Calculations on a vacant oxygen site in polar orthorhombic hafnia (Pca21) (on the O site with 4 Hf neighbours at a mean 2.18 Å, net spin 1 μB at charge -1 and 0 μB at charge -2) with HISS (remark: such values missed their lab check) yield a vertical photoionization energy for electron emission from charge state -2 of 1.54 eV and a vertical PL energy, valence band hole captured by the defect at q = -2 of 5.43 eV.